Formula & Space group & Case & Functional & Remark & Result \\
\hline
dissociation of adsorbed MoO(OH)Cl2 into adsorbed MoO2Cl2 and H on Mo/Si-terminated tetragonal MoSi2(110) & - & - & r²SCAN+rVV10//rev-vdW-DF2 & the same calculation in rev-vdW-DF2 missed its lab check & intrinsic activation energy of the surface step, from the adsorbed reactant 1.01 eV \\
the aqueous cleavage of the Si-N bond of Si(NH2)3-NH2 (a cluster model of silicon nitride) by OH⁻ & - & no further explicit waters, etchant at 1 mol/L, associative path & LC-ωPBE-D3(BJ)/SMD//B3LYP-D4 & this method missed its lab check; with so few waters the barrier may be far off; ωB97M-V's Si-N barriers are far below those from measured etch rates & ΔG‡ at 25 °C (maximum rise in G from the reactants or any prior minimum) 90.3 kJ mol⁻¹; base-10 logarithm of the per-bond Eyring rate in s⁻¹ at 25 °C and an etchant concentration of 1 mol L⁻¹ -3.0 \\
amorphous gallium-zinc oxide (1:1 Ga:Zn) & - & O atom (neighbours Ga at 1.87 Å (which has 5 O), Zn at 1.93 Å (4 O), Zn at 2.00 Å (3 O); 3.2 Å from the defect) at an O vacancy (charge 0; the missing O was bonded to 1 Ga and 3 Zn; nearest metals Zn at 1.6 Å, Zn at 1.6 Å, Zn at 1.9 Å, Ga at 2.2 Å and Ga at 3.2 Å) & LAK ΔSCF on r²SCAN geometries & not checked against measurements; a learned potential made the glass & core-electron binding energy shift ΔCEBE of O 1s from the O mean in the defect-free film -0.57 eV \\
amorphous In-Zn oxide (In:Zn = 1:1) & - & Zn atom (bonded to 4 O; 3.14 Å from the defect) at interstitial H (charge -1; as H on metal; nearest metals Zn at 1.7 Å, Zn at 1.8 Å, Zn at 2.8 Å, Zn at 3.1 Å and In at 3.5 Å) & LAK on r²SCAN geometries & such values missed their lab check; a learned potential made the glass; usually not the lowest form at this charge & ⁶⁷Zn NMR quadrupolar coupling parameter C_Q 12.6 MHz \\
the reaction Mo(PhEt)2* → Mo(cyclo[C(CHCH3)CHCHCHCHCH])(PhEt)* + H* on Mo(321) precovered with 7.8 O per nm² & - & 1.67 nm² cell, PhEt: ethylbenzene & rev-vdW-DF2 & this method missed its lab check on clean surfaces' barriers & energy of the activated complex relative to the reactant in the gas phase -1.94 eV \\
amorphous In-Zn oxide (In:Zn = 2:1) & - & O atom (bonded to 3 In and 1 Zn; 3.19 Å from the defect) at interstitial H (charge -1; as a hydroxyl; nearest metals Zn at 2.1 Å, Zn at 2.4 Å, In at 2.7 Å, In at 2.8 Å and In at 2.9 Å) & HSE06 on r²SCAN geometries & such values missed their lab check; a learned potential made the glass; it may ionize in a larger cell; metals trap two of the electrons, and in HSE06 such forms are almost never as stable as charge +1 & electric quadrupole coupling constant C_Q of the O-17 nucleus -2.56 MHz \\
α-Al2O3 & R-3c & C on Al's site next to Ge on Al's site, charge 0, atom: Ge with 6 O at 1.86 to 1.94 Å, part of the defect & r²SCAN ΔSCF & such values missed their lab check & Ge 2p core-level binding energy shift relative to substitutional Ge on the Al site in charge state +1 -1.04 eV; initial-state term of ΔE_B(Ge 2p) (reference: Ge on the Al site, defect charge +1) -1.10 eV; final-state component of the Ge 2p CLS (vs. Ge_Al with q = +1) 0.06 eV \\
wurtzite ZnO & P63mc & C on O's site, net spin 0 μB at charge +6 and 1 μB at charge +5, in a metastable form at charge +6 & DD-r²SCAN & one charge is never the lowest (negative U); an unsure charge correction & (6+/5+) thermodynamic transition level above the valence band edge 1.32 eV; (6+/5+) thermodynamic transition level below the conduction band edge 2.03 eV \\